Q: What does r2SCAN give for the neutral sulfur vacancy (V_S) (site 2 of 4) in Hg2Zn5S4Se3 in #8 (42-atom cell)?
A: The average outward movement of the atoms coordinating the defect site is -0.196 Å and the maximum atomic displacement in the host lattice is 0.737 Å.

Task: estimate the PET-OMAD-S (machine-learned potential) result for TiTaWAl in P4mm.
Answer: lowest optical phonon frequency at Γ (imaginary shown as negative) 139.6 cm-1

Q: What does PBEsol give for RaCa2As2 in #164?
A: The incompressibility is 38 GPa.

Task: estimate the PBEsol result for the (010) face of Sr2ScBiO6 in #14 (11.6 Å film).
Answer: EA 4.77 eV

Q: What does r2SCAN give for a gold atom occupying a cobalt lattice site (Au_Co) in Mn2Fe5Co in #139 (1 in 4)?
A: The lattice constant a is 5.733 Å, the c-axis lattice parameter is 5.889 Å, the mean distance between the dopant and its 8 nearest neighbours is 2.642 Å and the relative variation of the volume per atom is -1.578 %.

Task: estimate the LDA result for Ta substituting for Ti in Ti2NbSn in P4/mmm (1 in 16).
Answer: density of states within about 0.4 eV of the Fermi energy 0.860 states/eV per atom

Task: estimate the HSE06 result for the (10-10) face of trigonal Li2ZrF6 (12.9 Å film).
Answer: specific surface energy 0.26 J/m²

Task: estimate the MACE-MPA-0 (machine-learned potential) result for Sc2AgGa2 in P4/mbm (remark: without LO-TO splitting).
Answer: highest Γ-point phonon frequency 231 cm-1

Q: What does HISS give for V2GaC MAX phase?
A: The density of states within about 0.4 eV of the Fermi energy is 0.420 states/eV per atom.

Q: What does HISS give for a (100)-oriented slab of Ba2MgF6 (about 8 Å thick (on the ordered crystal's own axes), with Cl for the outermost F)?
A: The EA is 1.65 eV.

Q: What does EAM (force field) give for Co2PdPtNi8 in #12?
A: The Voigt–Reuss–Hill shear modulus is 70.03 GPa, the Young's modulus (Voigt–Reuss–Hill average) is 186.8 GPa, the Γ-point frequency of the computational cell's topmost phonon branch is 305.6 cm-1, the energy relative to the composition-weighted average of CoPdNi4 and CoPtNi4 in their Cmmm forms is 4.328 meV per atom, the VRH Poisson's ratio is 0.334 and the longitudinal sound velocity vl (polycrystalline) is 5.117 km s⁻¹.

Task: estimate the HSE06 result for MgZnAgF5 in #36.
Answer: cell volume per atom 13.0 Å^3/atom

Task: estimate the BEEF-vdW result for neutral silver on the copper site (Ag_Cu) (site 1 of 2) in AgCu4F8 in #12 (26-atom cell) (remark: doubtful: the average over energy may be far from the value at the Fermi level itself, and can even change the other way).
Answer: density of states within about 0.4 eV of the Fermi energy 0.386 states/eV per atom and spin polarisation of the electronic states near the Fermi level -83.87 %

Task: estimate the HSE06 result for a niobium atom occupying a zirconium lattice site (Nb_Zr) (next to 3 Si and 4 Zn) in Zr2ZnSi in #5 (1 in 14).
Answer: density of states within about 0.4 eV of the Fermi energy 0.464 states/eV per atom

Task: estimate the HSE06 result for TaNi2Al2Ge in #139.
Answer: calculated band gap Eg 0.00 eV

Task: estimate the vdW-DF2 result for the (11-20) face of LaAuZnAs2 in #156 (6.5 Å film).
Answer: calculated minimum direct band gap 0.786 eV

Task: estimate the HSE06 result for a mercury atom occupying a gallium lattice site (Hg_Ga) in Hf2GaAs3 in #115 (1 in 8).
Answer: density of states within about 0.4 eV of the Fermi energy 0.279 states/eV per atom

Q: What does r2SCAN+D3(BJ) give for Se substituting for Br in Cs2PtCl2Br2 in Pmm2 (1 in 8)?
A: The total magnetic moment per cell is 1 μ_B and the largest on-site spin moment is 0.378 μ_B.

Task: estimate the AM05 result for Si substituting for In in Ag2BiInS4 in Pmn21 (1 in 4).
Answer: calculated maximum gap around the Fermi energy 0.878 eV and calculated energy gap between occupied and unoccupied states 0.000 eV

Task: estimate the PBEsol result for In2V2O7 in #12.
Answer: magnetic moment per atom 0.18 μB per atom

Q: What does HSE06 give for the (110) face of ZrPdAg in #107 (12.3 Å film) (remark: doubtful: it includes the strain energy of another functional's geometry)?
A: The specific surface energy is 1.51 J/m².

Task: estimate the EAM (force field) result for the (100) face of CoAg3Cu2 in #12 (16.4 Å film).
Answer: specific surface energy 1.23 J/m²

Q: What does PBEsol+D3(BJ) give for the neutral gallium vacancy (V_Ga) (site 7 of 8) in a sheet of Ga4Te2SeS (32-atom cell, from the pure elements) (remark: doubtful: it includes the strain energy of another functional's geometry)?
A: The formation energy E_f is 2.79 eV.

Task: estimate the HSE06 result for the neutral copper interstitial (Cu_i) in GaAlSb2 in #160 (32-atom cell, from the pure elements) (remark: doubtful: it includes the strain energy of another functional's geometry).
Answer: formation energy E_f 1.62 eV